Computed values

| formula | symmetry | system | observed | theory | result |
|---|---|---|---|---|---|
| Bi4Sr3 | Fdd2, No. 43 | - | - | PBEsol | ρ_calc 7.371 g cm⁻³; ⟨d_NN⟩ 3.246 Å; a-axis lattice constant 16.15 Å; lattice constant b 19.24 Å; lattice parameter c 6.372 Å; mean radius of the first coordination shell around the bismuth site 3.122 Å |
| YSc3N | Pm-3m, No. 221 | - | - | PBE | ρ_calc 3.938 g cm⁻³; ⟨d_NN⟩ 2.515 Å; a-axis lattice constant 4.646 Å; average Y-site bond length (12 nearest neighbors) 3.285 Å |
| CuCdMgO3 | Cmcm, No. 63 | - | - | PBEsol | ρ_calc 5.638 g cm⁻³; ⟨d_NN⟩ 2.007 Å; a-axis lattice constant 3.704 Å; lattice constant b 18.33 Å; lattice parameter c 4.307 Å; average Cu-site bond length (4 nearest neighbors) 2.046 Å |
| WReS2Te2 | P-6m2 | - | - | rev-vdW-DF2 | ρ_calc 8.822 g cm⁻³; ⟨d_NN⟩ 2.570 Å; a-axis lattice constant 3.403 Å; lattice parameter c 12.94 Å; average W-site bond length (6 nearest neighbors) 2.718 Å |
| rock-salt GaAs | Fm-3m | - | GaAs (cubic, F-43m): density = 5.32 g/cm³ (298 K) | PBEsol | ρ_calc 6.431 g cm⁻³; ⟨d_NN⟩ 2.653 Å; a-axis lattice constant 5.306 Å; closest interatomic contact involving gallium 2.653 Å |
| Ta2F | C2/m, No. 12 | - | - | r²SCAN | ρ_calc 13.22 g cm⁻³; ⟨d_NN⟩ 2.072 Å; a-axis lattice constant 4.312 Å; lattice constant b 3.371 Å; lattice parameter c 6.926 Å; angle between the a and c axes of the conventional cell 108.1 deg |
| NiPdSi2 | Pmn2_1, No. 31 | - | - | PBEsol | ρ_calc 6.931 g cm⁻³; ⟨d_NN⟩ 2.334 Å; a-axis lattice constant 3.387 Å; lattice constant b 5.371 Å; lattice parameter c 5.828 Å; average Si-site bond length (8 nearest neighbors) 2.493 Å |
| bismuth ruthenate | Fd-3m, No. 227 | -1% (001) biaxial strain | - | LDA | ρ_calc 9.325 g cm⁻³; ⟨d_NN⟩ 2.025 Å; smallest first-neighbour distance of bismuth 2.196 Å; maximum first-shell bond length around bismuth 2.196 Å |
| AlW3C2 | P6_3/mmc, No. 194 | - | - | PBEsol | ρ_calc 13.57 g cm⁻³; ⟨d_NN⟩ 2.227 Å; a-axis lattice constant 3.033 Å; lattice parameter c 18.51 Å; mean radius of the first coordination shell around the tungsten site 2.136 Å |
| Ag8LuKSb4 | C2/m, No. 12 | - | - | PBE | ρ_calc 8.120 g cm⁻³; ⟨d_NN⟩ 2.896 Å; a-axis lattice constant 16.88 Å; lattice constant b 4.597 Å; lattice parameter c 8.563 Å; angle between the a and c axes of the conventional cell 105.6 deg |
| NiCu7 | Fm-3m, No. 225 | -0.8% (001) biaxial strain | - | PBEsol | ρ_calc 9.384 g cm⁻³; ⟨d_NN⟩ 2.491 Å; smallest first-neighbour distance of nickel 2.491 Å; maximum first-shell bond length around nickel 2.515 Å; strain component in the direction normal to (001) 1.122 % |
| CdGe2SiS5 | Cm, No. 8 | - | - | PBE | ρ_calc 3.954 g cm⁻³; ⟨d_NN⟩ 2.393 Å; a-axis lattice constant 11.71 Å; lattice constant b 5.351 Å; lattice parameter c 8.261 Å; angle between the a and c axes of the conventional cell 133.7 deg |
| VWS2Te2 | P3m1, No. 156 | - | - | rVV10 | ρ_calc 6.889 g cm⁻³; ⟨d_NN⟩ 2.530 Å; a-axis lattice constant 3.414 Å; lattice parameter c 13.23 Å; average V-site bond length (6 nearest neighbors) 2.558 Å |
| cubic LaAlO3 | Pm-3m | -1.5% uniaxial strain along [110] | unstrained LaAlO3 (pseudocubic perovskite, R-3c): density = 6.51 g/cm³ (single crystal, 298 K) | PBE | ρ_calc 6.473 g cm⁻³; ⟨d_NN⟩ 2.049 Å; smallest first-neighbour distance of lanthanum 2.654 Å; maximum first-shell bond length around lanthanum 2.698 Å; ⟨ε_⊥⟩ 0.336 % |
| indium(I) oxide | Pn-3m, No. 224 | - | In2O (phase not stated): density = 6.99 g/cm³ | PBE | ρ_calc 6.010 g cm⁻³; ⟨d_NN⟩ 2.225 Å; a-axis lattice constant 5.139 Å; average In-site bond length (2 nearest neighbors) 2.225 Å |
| Co4CdCaO8 | F-43m, No. 216 | -2% (001) biaxial strain | - | PBE | ρ_calc 5.704 g cm⁻³; ⟨d_NN⟩ 1.966 Å; smallest first-neighbour distance of cobalt 1.929 Å; maximum first-shell bond length around cobalt 1.971 Å; strain component in the direction normal to (001) 3.051 % |